DFT results

STF-type SiO$_{2}$ (336 K, 8 bar), 20% Xe, balance Kr, regeneration at 0.02 bar
functional: our DFT code (PBE-D4)
adsorption working capacity: 1.09 mmol/g

ATS-BPO$_{4}$ (400 K, 2 bar), SF$_{6}$/N$_{2}$ mixture with 10% SF$_{6}$, desorption pressure 0.02 bar
functional: our DFT code (PBE-D4)
adsorption working capacity: 0.345 mmol/g
percentage released: 34.4 %

LAU-type AlAsO4 at 380 K and 3 bar, 5% Cl2 in N2, emptied to 0.02 bar
functional: VASP (PBE-TS)
adsorption working capacity: 0.332 mmol/g

STF-type SiGeO4 at 375 K and 6 bar, 10% SF6 in N2, emptied to 0.02 bar
functional: VASP (PBE-D3)
adsorption working capacity: 0.266 mmol/g
percentage released: 36.6 %